DFT-r2SCAN gives an O₂Si≡Si• centre near the SiO2/Si(001) interface, model 2 (0.9 Å into the amorphous SiO2 from interface 1, total charge 0, reaction: Si• + NH3 → Si-NH2 + H) (remark: one path at one site in one model; the bonds that change differ from those named; the released atom ends up bonded, not free; not checked against measurements) an apparent activation energy relative to the separated neutral dangling bond and gas-phase NH3 of 0.52 eV.